Calculated properties

r2SCAN+rVV10, quasi-harmonic to first order gives rock-salt YBi (space group Fm-3m) an αV/3 at 300 K (r2SCAN) of 10.6 ppm/°C, a mean linear CTE (300–1000 K, r2SCAN) of 10.7 ppm/°C, a r2SCAN-calculated mean Grüneisen constant at 300 K of 1.45 and a r2SCAN thermal pressure coefficient at 300 K of 1.89 MPa/K. r2SCAN predicts that the SmNi2Sn2(102) surface (space group P4/nmm, #129) (spin polarisation off) has a surface energy of 1.20 J m⁻². r2SCAN gives CaMn2F6 (space group P42/mnm, #136) a bulk modulus B0 of 88 GPa. HSE06 predicts that AsSeS (space group C2/m, #12) has a theoretical energy band gap of 0.87 eV. r2SCAN+rVV10 predicts that Sc12Ni6Te (space group Im-3) has a magnetic moment per atom of 0.00 Bohr magnetons per atom. HSE06 gives Al2GeS (space group I-42d, #122) a theoretical direct gap Eg^dir of 2.14 eV and a theoretical band-gap energy (incl. SOC) of 1.76 eV. r2SCAN gives the PdZnIn(010) surface (space group Cmcm, #63) a work function of 4.37 eV. r2SCAN+rVV10 gives CaLa2Bi2 (space group I4/mmm, #139) a shear modulus of elasticity of 26 GPa and a Young's modulus of 65 GPa. r2SCAN gives SrMg2Pd (space group Cmcm) a calculated density of 3.97 g/cm3, a decomposition energy ΔEd (compound minus competing phases) of -16 meV per atom, an energy of cohesion of 2.78 eV/atom and an electronic DOS g(EF) of 0.60 per eV per atom. r2SCAN+rVV10 gives the MgAl2Te4(101) surface (space group I-4, #82) (remark: may be polar) a surface energy of 0.52 J m⁻². r2SCAN+rVV10 gives the Y3ZrO(221) surface (space group Pm-3m, #221) a surface energy of 1.38 J m⁻². r2SCAN predicts that HfPt12Pb3 (space group P4/mmm, #123) has a formation energy from the elements of -0.39 eV/atom. r2SCAN predicts that Pt3Zn2 (space group P-3m1, #164) has an average volume per atom of 15.5 Å³ per atom. r2SCAN predicts that Gd3ScMo6O24 (space group P1, #1) has an average volume per atom of 13.4 Å³ per atom. PET-MAD, by classical dynamics at 300 K gives Ir3Si2 (space group P-3m1, #164) (temperature: 1600) an αL(300 K) from MD with a universal MLIP of 8.7 ppm/°C. r2SCAN predicts that HoY3 (space group P63/mmc, #194) has a bulk modulus B0 of 41 GPa. r2SCAN+rVV10 predicts that the Tl2ThSe3(001) surface (space group P21/m, #11) has an IP of 4.91 eV. r2SCAN predicts that a (210) slab of potassium strontium vanadate (KSrVO4) (space group Pnma, #62) has a surface energy of 0.60 J m⁻². r2SCAN+D4 predicts that BiSb3Te6 (space group R-3m, #166) has an energy cost of exfoliation per unit area (ΔE_exf) of 16.3 meV/Å². r2SCAN predicts that the (11-20) surface of Hg5SeS4 (space group R3m) has an IP of 5.70 eV. a search for surface states (r2SCAN) predicts that GaGeO3 (space group P-31m, #162) (face: (0 0 1)) has a theoretical part of the energy gap Eg taken up by surface states of 2.98 eV. r2SCAN gives the Pr3HoO6(11-23) surface (space group R-3, #148) a surface energy of 1.20 J m⁻². r2SCAN+rVV10 gives InGaBr3 (space group P21/c, #14) a theoretical energy band gap of 3.10 eV. HSE06 gives AgPtPS2 (space group P21/c, #14) a theoretical direct gap Eg^dir of 2.13 eV, a theoretical band-gap energy (incl. SOC) of 1.82 eV, a calculated density of 6.31 g/cm3 and a decomposition energy ΔEd (compound minus competing phases) of 89 meV per atom.